DFT results

cubic TiRuRhAl (F-43m), (110)-oriented surface, 6.4 Å thick
functional: DFT-PBEsol
density of states within about 0.2 eV of the Fermi level: 0.660 states/eV per atom

Fe2Pt2Pd5 (C2/m), (001) surface, 7.8 Å film
functional: DFT-HSE06
density of states within about 0.2 eV of the Fermi level: 0.418 states/eV per atom
spin polarisation near the Fermi level: -48.37 %
largest spin moment on one atom: 3.840 μB

cubic Cu7Zn (Fm-3m), point defect V_Cu^{×} (next to 10 Cu and 2 Zn), 32-atom cell, Cu-rich growth conditions
functional: r2SCAN+D3(BJ)-ATM
defect formation energy: 1.12 eV

monoclinic U2SbAsSe2 (P2_1/m)
functional: MS-B86bl
density of states within about 0.4 eV of the Fermi level: 1.666 states/eV per atom
spin polarisation near the Fermi level: 84.18 %
largest spin moment on one atom: 2.399 μB

orthorhombic Cu3PS2Se2 (Pmn2_1), point defect Bi_Se (site 1 of 2), substitution level 1/8
functional: TASK
net spin moment of the cell: 0.995 μB
largest spin moment on one atom: 0.297 μB

monoclinic VNiGe (P2_1/m), (010)-oriented surface, 8.1 Å thick
functional: DFT-PBEsol
work function: 4.71 eV

Fe2CoPd3 (P4/mmm)
functional: HSE12s
theoretical band gap: 0.00 eV

trigonal Li2SrSe2 (P-3m1)
functional: DFT (LDA)
mean electron mass: 0.62 m_e